Calculated properties

We ran transition-state theory on rev-vdW-DF2//r2SCAN+rVV10 on MoCl5 adsorbed on a full inhibitor layer of butylphosphonic acid (bound by BuPO3H2 + OH* → PC4H10O3* + H2O; 5.6 per nm²) on Cu₂O(100) surface bearing 5.6 bridging OH groups per nm², representing the native oxide of copper (1.43 nm² supercell) (remark: not checked against measurements; the adsorbed precursor is ionized, so this holds only at about one per cell; with estimated vibrations) and found that its Arrhenius parameter Ea of molecular desorption at 400 °C is 0.50 eV, its log10 of the rate coefficient for molecular desorption in s⁻¹ at 250 °C is 11.7 and its log10 of the rate coefficient for molecular desorption in s⁻¹ at 400 °C is 12.8.

When H2O adsorbed on a full inhibitor layer of ethanol (bound by EtOH + OH* → C2H5O* + H2O; 3.4 per nm²) on OH-terminated amorphous SiO₂ (4.1 OH nm⁻²) (1.45 nm² supercell) is calculated with transition-state theory on rev-vdW-DF2//r2SCAN+rVV10 (remark: r2SCAN+rVV10 missed its lab check on layers' densities and losses; one patch of a glass that a learned potential made; the slab has a lower form), the Arrhenius parameter Ea of molecular desorption at 250 °C is 0.44 eV, the log10 of the rate coefficient for molecular desorption in s⁻¹ at 150 °C is 11.2, the log10 of the rate coefficient for molecular desorption in s⁻¹ at 250 °C is 12.2 and the log10 of the rate coefficient for molecular desorption in s⁻¹ at 350 °C is 12.9.

We ran transition-state theory on HSE06-D3(BJ)//r2SCAN+rVV10 on bis(ethylcyclopentadienyl)ruthenium adsorbed on a full inhibitor layer of (dimethylamino)trimethylsilane (bound by SiMe3(NMe2) + H* → SiC3H9* + C2H7N; 3.4 per nm²), less one molecule per cell, on amorphous TiO2 with 4.1 OH per nm² (1.46 nm² cell) (remark: not checked against measurements; one patch of a glass that a learned potential made; with estimated vibrations) and found that its Arrhenius parameter Ea of molecular desorption at 250 °C is 0.93 eV, its log10 of the rate coefficient for molecular desorption in s⁻¹ at 150 °C is 7.1, its log10 of the rate coefficient for molecular desorption in s⁻¹ at 250 °C is 9.3 and its log10 of the rate coefficient for molecular desorption in s⁻¹ at 350 °C is 10.7.

We ran transition-state theory on optB88-vdW//r2SCAN+rVV10 on MoCl5 adsorbed on a full inhibitor layer of (dimethylamino)trimethylsilane (bound by SiMe3(NMe2) + H* → SiC3H9* + C2H7N; 2.5 per nm²), less one molecule per cell, on amorphous Si₂N₂O functionalized with NH₂ at 1.7/nm², OH at 3.4/nm² and NH at 3.4/nm² (1.18 nm² supercell) (remark: not checked against measurements; one patch of a glass that a learned potential made; the slab has a lower form; with estimated vibrations) and found that its Arrhenius parameter Ea of molecular desorption at 400 °C is 0.75 eV, its log10 of the rate coefficient for molecular desorption in s⁻¹ at 250 °C is 9.3, its log10 of the rate coefficient for molecular desorption in s⁻¹ at 400 °C is 10.9 and its log10 of the rate coefficient for molecular desorption in s⁻¹ at 550 °C is 11.9.

We ran transition-state theory on r2SCAN+rVV10 on MoCl5 adsorbed on a full inhibitor layer of thiophene (bound by thiophene → C4H3S* + ½ H2; 3.9 per nm²) on clean (100) surface of TiN (1.78 nm² supercell) (remark: not checked against measurements; with estimated vibrations) and found that its Arrhenius parameter Ea of molecular desorption at 400 °C is 2.80 eV, its lg(A/s⁻¹) for desorption of the undissociated molecule, T = 400 °C is 18.7, its log10 of the rate coefficient for molecular desorption in s⁻¹ at 250 °C is -8.3, its log10 of the rate coefficient for molecular desorption in s⁻¹ at 400 °C is -2.2 and its log10 of the rate coefficient for molecular desorption in s⁻¹ at 550 °C is 1.6.

When Mo(C6H6)2 adsorbed on (0001) surface of β-Si₃N₄ with 6.0 OH and 6.0 NH groups per square nanometre (1.50 nm² supercell) is calculated with transition-state theory on r2SCAN+rVV10 (remark: not checked against measurements; a structure isn't fully relaxed; the slab has a lower form), the Arrhenius parameter Ea of molecular desorption at 250 °C is 0.58 eV, the lg(A/s⁻¹) for desorption of the undissociated molecule, T = 250 °C is 16.6, the log10 of the rate coefficient for molecular desorption in s⁻¹ at 150 °C is 9.7, the log10 of the rate coefficient for molecular desorption in s⁻¹ at 250 °C is 11.0, the log10 of the rate coefficient for molecular desorption in s⁻¹ at 350 °C is 11.9 and the log10 of the rate coefficient for molecular desorption in s⁻¹ at 450 °C is 12.5.

We ran transition-state theory on r2SCAN+rVV10 on tetrakis(dimethylamido)hafnium adsorbed on a full inhibitor layer of (dimethylamino)trimethylsilane (bound by SiMe3(NMe2) → SiC5H14N* + ½ H2; 2.0 per nm²) on pristine Co(0001) (1.47 nm² supercell) (remark: not checked against measurements; with estimated vibrations) and found that its Arrhenius parameter Ea of molecular desorption at 250 °C is 0.76 eV, its lg(A/s⁻¹) for desorption of the undissociated molecule, T = 250 °C is 19.1, its log10 of the rate coefficient for molecular desorption in s⁻¹ at 150 °C is 10.0, its log10 of the rate coefficient for molecular desorption in s⁻¹ at 250 °C is 11.7 and its log10 of the rate coefficient for molecular desorption in s⁻¹ at 350 °C is 12.9.

When hexamethyldisilazane adsorbed on bare W(110) (1.13 nm² cell) is calculated with transition-state theory on optB88-vdW//r2SCAN+rVV10 (remark: not checked against measurements), the Arrhenius parameter Ea of molecular desorption at 250 °C is 0.75 eV, the log10 of the rate coefficient for molecular desorption in s⁻¹ at 150 °C is 10.6 and the log10 of the rate coefficient for molecular desorption in s⁻¹ at 250 °C is 12.3.